Computed values

single Ir adatom on uncoated AlN(10-10); transition-state theory on HSE06//r2SCAN+rVV10 with r2SCAN+rVV10's prefactor (remark: the same calculation in r2SCAN+rVV10 missed its lab check on barriers; assumes that the spin changes freely along the path); single-path hopping rate in the second most favorable direction at 25 °C: 7.6e-15 s⁻¹; single-path hopping rate in the second most favorable direction at 100 °C: 1.8e-09 s⁻¹; single-path hopping rate in the second most favorable direction at 250 °C: 0.0024 s⁻¹; single-path hopping rate in the second most favorable direction at 400 °C: 5.9 s⁻¹
lone Mo atom adsorbed on Cu(110) with both in-plane lattice constants expanded by 1.5%; transition-state theory on PBEsol with r2SCAN+rVV10's prefactor (remark: not checked against measurements; the adatom is metastable, as it's lower once it enters or rearranges the surface); single-path hopping rate in the second most favorable direction at 25 °C: 7.3e-16 s⁻¹; single-path hopping rate in the second most favorable direction at 100 °C: 2.6e-10 s⁻¹; single-path hopping rate in the second most favorable direction at 250 °C: 0.00056 s⁻¹; single-path hopping rate in the second most favorable direction at 400 °C: 1.8 s⁻¹